{"compound": "largely disordered Ba₃Zr–ZrO₂ interface, with 7 O/nm² at the interface", "method": "r²SCAN", "remark": "a learned potential made the glass; this method failed its lab check", "Φm,eff [eV]": 3.665}
{"compound": "Bi(0001)/W₂B(101)", "method": "r2SCAN+rVV10", "work of separation [J m-2]": 2.02, "work of adhesion (lesser of the work of separation and twice the metal surface energy) [J m-2]": 0.62, "Young contact angle θY [deg]": 0, "interlayer distance at the interface [angstrom]": 1.77}
{"compound": "Ti3Pd5 on diamond(001)", "method": "r2SCAN with HSE06 band edges", "remark": "this method failed its lab check", "Schottky barrier to the conduction band [eV]": 3.63, "Schottky barrier to the valence band [eV]": 1.66}
{"compound": "cubic LaTe(100) deposited on monoclinic Ag₂ZnSiS₄(010)", "method": "r2SCAN+rVV10", "remark": "this method failed a lab check: work of separation", "work of separation [J m-2]": 0.70}